Calculated properties

With HSE06 hybrid DFT, we obtain for the (Ba_Hf + Ba_Hf) complex in m-HfO₂ (remark: a lower state of Ba_Hf–Ba_Hf(+1) may be missing) a net spin moment (charge +1) of 1 μB.

With HSE06 hybrid DFT, we obtain for the (V_Te + V_Te) complex in zinc blende ZnTe (remark: v_Te–v_Te can rearrange into a lower defect) a net spin moment (charge +4) of 0 μB, a net spin moment (charge +2) of 0 μB and a net spin moment (charge 0) of 0 μB.